First-principles data

With r²SCAN, we obtain for Ti_Hf–C_O in HfO2 (Pca21) (lowest-energy configuration for each charge state) (remark: the pair may not be bound; the supercell may bias an open shell's anisotropy; not checked against measurements) a dE_f/dε_∥ ((001) biaxial strain, tension positive, charge state -3, EF = E_VBM) of -173 meV/% and a linear coefficient of E_f(ε) for uniaxial stress in the [100] direction, ε > 0 in tension, charge state -3, εF at the VBM of -4 meV/%.
Calculations on the reaction CH3N(C)CH2* + O* → CH3N(C)CH* + OH* on Ru(0001) with harmonic transition-state theory on RPBE//rev-vdW-DF2 yield a 200 °C forward rate constant per site at unit coverages, log10(k/s⁻¹) of -2.2, a 300 °C forward rate constant per site at unit coverages, log10(k/s⁻¹) of 0.5, a 400 °C forward rate constant per site at unit coverages, log10(k/s⁻¹) of 2.5 and a log10 kb (s⁻¹ per site, unit coverages) at 300 °C of 5.8.
Calculations on the reaction SiH4* → SiH3* + H* on Si-terminated ZrSi2(021) (axes c < a < b) with harmonic transition-state theory on optB88-vdW//rev-vdW-DF2 (remark: the same calculation in rev-vdW-DF2 missed its lab check on barriers; DFT didn't follow the whole path) yield a decadic logarithm of the forward rate coefficient in s⁻¹ at 200 °C of 9.7, a decadic logarithm of the forward rate coefficient in s⁻¹ at 300 °C of 10.1, a decadic logarithm of the forward rate coefficient in s⁻¹ at 400 °C of 10.3, a log10 kb (s⁻¹ per site, unit coverages) at 300 °C of -0.1 and a log10 γ at 300 °C, γ = reaction probability per gas-surface collision of -1.9.
With r²SCAN+rVV10, we obtain for the etch reaction 1/2 In2O3(s) + 3 HCl(g) + 2 N2H4(g) → InCl3(N2H4)2(g) + 1.5 H2O(g) of crystalline In2O3 (Ia-3) a total reaction energy per atom removed of -2.62 eV.
With HISS, we obtain for V_Si–V_N in β-Si3N4 (nitrogen site having 3 silicon neighbours, mean distance 1.73 Å, excess of spin-up over spin-down worth 1 μB at charge -2 and 0 μB at charge -3) (remark: one charge is never the lowest (negative U); such barriers missed their lab check, and real ones can be far lower) a classical electron-capture energy barrier from the crossing of the configuration-coordinate curves, initial charge -2 of 1.79 eV, a Marcus-theory energy barrier to electron capture, initial charge -2 of 1.86 eV and a Marcus-theory energy barrier to hole capture, initial charge -3 of 0.97 eV.
With B3LYP-D4/C-PCM with no outer waters, we obtain for aqueous [Y(C2H4NO2)(H2O)6]²⁺ (dodecahedral, singlet, ligand bound by 1 amine N and 1 carboxyl O; ligand, in any protonation state: glycinate) an Y–O(carboxyl) distance of 2.277 angstrom, an Y–N coordination bond length for the ligand's amine group of 2.502 angstrom, a shortest Y–Ow bond distance of 2.391 angstrom and a maximum Y–O(water) bond length of 2.440 angstrom.
With r²SCAN+rVV10, we obtain for NH3 adsorbed on fluorinated β-Ga2O3(010), with 2.9 terminal F and 8.7 bridging F per nm² (coverage 0.73 per nm², intact) (remark: not checked against measurements; the surface is metastable, as it has a lower form; a bond of the surface opens) an energy of adsorption, negative when adsorption is favorable of -2.20 eV.
Calculations on the TiAl thermal ALD recipe (substrate: Al-terminated γ-TiAl(110), pulse order: TiF4, AlI3, H2) (doses: 10 Pa for 2 s then 100 Pa for 10 s then 100 Pa for 10 s, with 5 s purges) with a mean-field microkinetic model on r²SCAN+rVV10//rev-vdW-DF2 (worse than guessing on published processes) (remark: this model missed its lab check; saturation is unsure, as dense layers rebuild the surface; the slab's lower magnetic state isn't used; etching; that may be false, as this functional puts deposition too far uphill; the outcome rests on a by-product's vapour pressure, which is very unsure) yield a net per-cycle Al growth at 400 °C of -1.2 atoms/nm² and a net per-cycle Ti growth at 400 °C of -1.2 atoms/nm².
Calculations on PO* on Si-terminated C54-TiSi2(111) with rev-vdW-DF2 yield an adsorbate net charge from Bader charge analysis of -1.43 e, a Δφ on adsorption at 1.36 nm² per adsorbate of 0.01 eV and a highest harmonic wavenumber of the adsorbate of 535 1/cm.
Calculations on gas-phase elimination of an atomic chlorine anion from TiF3Cl⁻ to leave TiF3 with ωB97M-V//ωB97X-D3(BJ) (remark: not checked against measurements) yield a 0 K dissociation energy of 2.53 eV.
With GGA-PBEsol, we obtain for K/Ta co-substituted Sr2TiO4 (Ruddlesden-Popper phase, 1 K replacing Sr and 1 Ta replacing Ti in 4 f.u.) (lowest arrangement found, stress-free, space group Pmm2, the ideal Ruddlesden-Popper cell's axes a ≤ b) (remark: not checked against measurements) a lattice parameter along the a axis of 3.903 angstrom, a unit cell parameter b of 3.903 angstrom, a unit cell parameter c of 12.585 angstrom, a unit-cell volume per formula unit (V/Z) of 95.84 Å3, a mean angle subtended at a shared anion by adjacent octahedral cations of 177.2 deg and a maximum lattice angle deviation from 90° of 0.1 deg.
With HSE06 on r²SCAN geometries, we obtain for an O atom (neighbours Ga at 1.83 Å (which has 3 O), Ga at 1.85 Å (4 O), In at 2.46 Å (5 O); 2.86 Å from the defect) at an O vacancy (charge +1; the missing O was bonded to 2 In, 1 Ga and 1 Zn; nearest metals Ga at 2.1 Å, In at 2.1 Å, Zn at 2.6 Å, In at 2.6 Å and Zn at 3.5 Å) in amorphous InGaZnO4 of low density (4.75 g/cm³) (remark: a learned potential made the glass; this form is never the stable one in HSE06) a local s spin magnetization inside the PAW sphere of 0.008 electrons and a p spin population ρp inside the atom's PAW sphere of 0.081 electrons.
Calculations on the gas-phase dissociation ZnMe(StBu)⁻ → Zn(StBu)⁻ + CH3 with ωB97M-V//ωB97X-D3(BJ) (remark: not checked against measurements) yield a 0 K dissociation energy of 1.46 eV.
Calculations on 2H-MoS2 (P63/mmc) substitutionally doped with phosphorus to 7.7×10²⁰ cm⁻³ (2.08% of the sulfur sites) (neutral dopants periodically arranged in the layered bulk, cell fixed to the undoped r2SCAN+rVV10 one, spin-orbit interaction omitted) with r²SCAN on r²SCAN+rVV10 geometries (remark: not checked against measurements) yield a depth of the Fermi level below the VBM of 0.353 eV and a conduction band minimum relative to the Fermi level of 1.309 eV.
With DD-PBE0, we obtain for interstitial Cl in amorphous In-Ga-Zn oxide (In:Ga:Zn = 4:2:3) (at a site where it rests at charge -1 as a chloride ion, with Cl bonded to Zn at 2.56 Å, In at 2.60 Å, Zn at 2.82 Å, In at 2.98 Å, Fermi level at the conduction band minimum, against ½Cl2) (remark: a learned potential made the glass; not checked against measurements; one site in one model; includes a lasting rearrangement of the glass) a defect formation energy E^f[X^q] for q = -1 of -0.62 eV.
With r²SCAN+rVV10//rev-vdW-DF2, we obtain for P* on Si-terminated PtSi(011) (lattice axes b < a < c) (remark: the same calculation in rev-vdW-DF2 missed its lab check) a formation energy referenced to gas-phase PH3 and H2 of -0.16 eV.
Calculations on the gas-phase dissociation Ru(allyl)Br(CO)2⁺ → Ru(allyl)(CO)2⁺ + Br with ωB97M-V//ωB97X-D3(BJ) (remark: not checked against measurements) yield a 0 K dissociation energy of 1.68 eV.
Calculations on the point defect Sr_C in diamond (C) with r²SCAN (remark: this charge state isn't settled) yield a Sr–C nearest-neighbour bond length for charge -1 of 1.96 angstrom, a distance of the Sr atom from the lattice site, charge -1 of 0.28 angstrom, a Sr–C nearest-neighbour bond length for charge -2 of 2.00 angstrom and a distance of the Sr atom from the lattice site, charge -2 of 0.09 angstrom.
With r²SCAN ΔSCF on r²SCAN+rVV10 geometries, we obtain for an Al atom (bonded to 3 Cl, and to O of the surface) of intact adsorbed AlCl3 on dried amorphous SiO2, with strained, exposed Si and 1.4 free OH per nm² (coverage 0.69 per nm²) (remark: not checked against measurements; one small patch, and a learned potential made the glass; the surface is metastable, as it has a lower form; at best metastable, as a reacted form is lower) an Al 2p3/2 chemical shift referenced to the aluminum atom bonded to 3 Cl in the free AlCl3 molecule of -1.79 eV, an Al 2p3/2 initial-state shift vs. Al bound to 3 Cl in AlCl3(g) of -1.02 eV and a final-state contribution to the Al 2p3/2 core-level shift relative to Al bonded to 3 Cl in gas-phase AlCl3 of -0.77 eV.
With r²SCAN+rVV10//rev-vdW-DF2, we obtain for the reaction CHCHCHCHCC* + O* → CHCCHCHCC* + OH* on the Mo(110) surface (remark: the same calculation in rev-vdW-DF2 missed its lab check; a lower path, on which other bonds change too, may exist) an activation energy Ea (reference: reactants adsorbed separately) of 1.72 eV.
Calculations on Ge (Fd-3m) (constant hydrostatic P = −2 GPa, tension ∥ [111], other σij relaxed, σ and ε referenced to the state under P alone) with RPBE yield a true stress at 1% elongation of 1.05 GPa, a true stress at 2.5% elongation of 2.50 GPa, a true stress at 5% elongation of 4.62 GPa, a true stress at 7.5% elongation of 6.31 GPa, a true stress at 10% elongation of 7.54 GPa and a true stress at 12.5% elongation of 8.33 GPa.
Calculations on gaseous RhH(chd) (name: (1,3-cyclohexadiene)hydridorhodium) with ωB97X-D3(BJ) yield a ZPE of 3.623 eV.
With LAK, we obtain for BaMgSi (P4/nmm) (r2SCAN structure) (remark: its Fermi surface is small, so slight doping could change this greatly) an average carrier speed at the Fermi level of 4.38 ×10⁵ m/s.
With harmonic transition-state theory on optB88-vdW//rev-vdW-DF2, we obtain for the reaction Si3H8* → SiH3SiH2SiH2* + H* on Si-terminated tetragonal MoSi2(112) precovered with 12.1 O per nm² (1.24 nm² cell) (remark: the same calculation in rev-vdW-DF2 missed its lab check on clean surfaces' barriers; the layer has a lower arrangement that the search missed; the surface itself rearranges; may include a further rebuilding of the surface; any barrier to entering the layer is left out; the saddle is mainly another motion than the bond's breaking) a log10 γ (reaction probability per gas-phase collision with the surface, no blocking by the layer, 300 °C) of -5.6.
With HSE, we obtain for SnZnCa (P63mc) (crystal structure from r2SCAN) a (ρ₀λ)_a, constant mean free path of 92.6 ×10⁻¹⁶ Ω m², a resistivity–mean free path product for transport along c, constant-λ approximation of 169 ×10⁻¹⁶ Ω m² and a ρλ product (constant mean free path, from the direction-averaged conductivity) of 109 ×10⁻¹⁶ Ω m².
With ωB97M-V//ωB97X-D3(BJ), we obtain for gaseous GeF4(OMe2) (name: (dimethyl ether)tetrafluorogermanium) a proportion of Ge 4s character in the extra electron's orbital at the fragmented anion geometry of 38 %, a proportion of F 2p character in the extra electron's orbital at the fragmented anion geometry of 35 %, a proportion of Ge 4p character in the extra electron's orbital at the fragmented anion geometry of 20 %, a proportion of the fragmented anion's extra-electron orbital not accounted for by shells occupied in the isolated atoms of 5 % and a r_rms of the excess-electron orbital (fragmented anion) of 1.7 angstrom.
With r²SCAN-D4//ωB97X-D3(BJ), we obtain for the gas-phase dissociative electron attachment e⁻ + SiHF2Br → SiHFBr + F⁻ (remark: not checked against measurements) a thermodynamic energy threshold E_thr at 0 K of 3.30 eV.
With ωB97M-V//ωB97X-D3(BJ), we obtain for the electron-induced dipolar dissociation of gaseous SiOBr into O⁻ and SiBr⁺ (remark: not checked against measurements) a thermodynamic energy threshold E_thr at 0 K of 11.20 eV.
Calculations on halite-type Al0.67Sc0.33N with gallium replacing 33.3% of the host cations (stress-free, Sc16Al16Ga16N48 SQS supercell, one configuration) with r²SCAN+rVV10 yield a cell parameter a of 4.265 angstrom.
Calculations on a stack of amorphous Al2O3 between Pt(111) electrodes (interface 2) with LAK (remark: one small model of the interface; run without spin; the same calculation in HSE06 failed its lab check on electron barriers) yield an EF − E_VBM of the oxide of 2.35 eV.
Calculations on an O vacancy (charge +1; the missing O was bonded to 4 Zn; nearest metals Zn at 1.7 Å, Zn at 1.9 Å, Zn at 2.1 Å, Zn at 2.5 Å and Zn at 3.4 Å) in amorphous GaZnO_x (Ga/Zn = 1/5) with HSE (remark: not checked against measurements; a learned potential made the glass) yield an energy relative to the average of the two neighboring charge states (positive if this form is never stable) of 0.37 eV.
With CCSD(T)//ωB97X-D3(BJ), we obtain for the gas-phase dissociative electron attachment e⁻ + Zr(NMe2) → Zr⁻ + NMe2 (remark: not checked against measurements; a ground state's spin is unsure; an atom's spin-orbit lowering may be too small) a thermodynamic energy threshold E_thr at 0 K of 3.32 eV.